When a defect pair of a Ti dopant on a Si site and a N dopant on a C site (TiSi–NC) in 4H-CSi (4H polytype, charge 0, spin 1/2, on the hexagonal site of C and the quasi-cubic site of Si, about Cs symmetry, nucleus: Si with 4 C at 1.85 to 1.91 Å, 3.22 Å from the atom with the most spin) is calculated with HSE06 (remark: the isotropic part lacks core polarization), the isotropic hyperfine constant a(²⁹Si) is -39.5 MHz and the ²⁹Si dipolar hyperfine coupling T (A∥ = a_iso + 2T) is -1.72 MHz.